formula, space group, case, functional, remark, result
monoclinic HfO2, P21/c, "Cd on Hf's site, charge -1, spin 1/2, about C1 symmetry, nucleus: Hf with 7 O at 1.98 to 2.31 Å, 4.69 Å from the atom with the most spin", HSE, this charge is never the stable one, local spin population from Voronoi analysis 0.002 electrons; spin-up minus spin-down p occupation in the atom's PAW sphere 0.001 electrons; N_d↑ − N_d↓ in the atom's PAW sphere 0.001 electrons
4H-SiC, P63mc, "Mo on Si's site, 4H polytype, charge 0, spin 1, on the quasi-cubic site of Si, about C3v symmetry, nucleus: C with 4 Si at 1.87 to 1.90 Å, 4.76 Å from the atom with the most spin, mean of 6 alike", r2SCAN on HSE06 geometries, -, local spin population from Voronoi analysis 0.002 electrons